Simulation summary

According to DFT-HSE06, K3Co2Cl8 (P-1) has a calculated E_g (direct) of 0.13 eV. According to DFT-HSE06, C2H2AgN7O4 (P212121) has a calculated E_g (direct) of 4.07 eV and a calculated E_gap with SO coupling of 4.03 eV. At the DFT-HSE06 level, cubic sodium hafnium phosphide Na8HfP4 (Fd-3m) shows a calculated E_g (direct) of 2.08 eV, a calculated E_gap with SO coupling of 2.07 eV and a calculated min. direct gap (incl. SOC) of 2.07 eV. At the DFT-HSE06 level, CaYb2SbBr3 (P4/mmm) shows a calculated E_g (direct) of 1.60 eV, a calculated E_gap with SO coupling of 1.29 eV and a calculated min. direct gap (incl. SOC) of 1.29 eV.